Calculated properties

According to r2SCAN meta-GGA, the recoil ejection of MoCl from the surface of Cl-modified Mo(100) (5.1 Cl nm⁻² added to the bare surface) (kick along the outward normal to the group MoCl as a whole with ligands that it shared with its neighbours, which has 9 Mo-Mo and 1 Cl-Mo bonds to the surface and whose Mo lies 2.12 Å below the highest atom, 0.79 nm² cell at 0 K) has a mean length of its Mo-Mo bonds to the surface before the kick of 2.96 angstrom, a Cl–Mo bond length to the surface before the recoil of 2.49 angstrom, a pre-kick Mo-Cl bond length in the group of 2.49 angstrom, a net Bader charge on the group before the kick of -0.35 e, a pre-recoil Bader charge Q_B of the Mo that receives the kick of 0.24 e and a pre-recoil average Bader net charge of the molybdenum atoms bonded to it of 0.12 e.